Simulation summary

According to HSE06, F_{O} in rutile O₂Ti (charge 0, spin 1/2, about Cs symmetry, nucleus: Ti with 6 O at 1.92 to 2.00 Å, 3.5 Å from the atom with the most spin) (remark: hardly checked against measurements for such a metal; much of the isotropic part may be the PAW potential's error; the orbital term is left out, and may be large) has an isotropic ⁴⁷Ti hyperfine coupling a of -3.58 MHz. At the ωB97M-V//ωB97X-D3(BJ) level, the gas-phase dissociation Ga(OAc)3⁻ (rearranged) → Ga(OAc)2 + OAc⁻ (remark: not checked against measurements) shows a dissociation energy at 0 K of 1.89 eV.